DFT results

At the r2SCAN + T-matrix level, the point defect Mn_i in alpha-Al2O3 (charge +3, 2 unpaired electrons) (remark: not checked against measurements; the defect's scattering is probably a little low; a charged defect's resonance can depend on the cell's size; leaves out scattering by the defect's spin or reorientation) shows a lowest resonant phonon-scattering frequency (sharp or broad, from the scattering phase shifts) of 6.5 THz.